DFT results

Q: What does binary-encounter-Bethe (BEB) theory on Hartree-Fock orbitals with an ωB97M-V threshold give for gaseous TaF4(SMe) (name: tetrafluoro(methanethiolato)tantalum) (remark: not checked against measurements; Hartree-Fock's electronic state may differ from DFT's)?
A: The total ionisation cross section σ_ion for 100 eV electrons is 12.5 Å², the total ionisation cross section σ_ion for 200 eV electrons is 10.9 Å², the total ionisation cross section σ_ion for 500 eV electrons is 6.89 Å² and the total ionisation cross section σ_ion for 1000 eV electrons is 4.32 Å².

Task: estimate the binary-encounter-Bethe (BEB) theory on Hartree-Fock orbitals with an ωB97M-V threshold result for gaseous WO2(OH)(OtBu) (name: (tert-butoxo)(hydroxo)dioxotungsten) (remark: not checked against measurements; Hartree-Fock's electronic state may differ from DFT's).
Answer: total ionisation cross section σ_ion for 100 eV electrons 19.0 Å², total ionisation cross section σ_ion for 200 eV electrons 16.0 Å², total ionisation cross section σ_ion for 500 eV electrons 9.80 Å² and total ionisation cross section σ_ion for 1000 eV electrons 6.05 Å²

Q: What does binary-encounter-Bethe (BEB) theory on Hartree-Fock orbitals with an ωB97M-V threshold give for gaseous POCl3 (name: phosphoryl chloride) (remark: not checked against measurements)?
A: The total ionisation cross section σ_ion for 100 eV electrons is 11.9 Å², the total ionisation cross section σ_ion for 200 eV electrons is 9.59 Å², the total ionisation cross section σ_ion for 500 eV electrons is 5.65 Å² and the total ionisation cross section σ_ion for 1000 eV electrons is 3.43 Å².

Q: What does binary-encounter-Bethe (BEB) theory on Hartree-Fock orbitals with an ωB97M-V threshold give for gaseous SnBr3I (name: tribromoiodotin) (remark: not checked against measurements)?
A: The total ionisation cross section σ_ion for 100 eV electrons is 18.1 Å², the total ionisation cross section σ_ion for 200 eV electrons is 13.3 Å², the total ionisation cross section σ_ion for 500 eV electrons is 7.37 Å² and the total ionisation cross section σ_ion for 1000 eV electrons is 4.36 Å².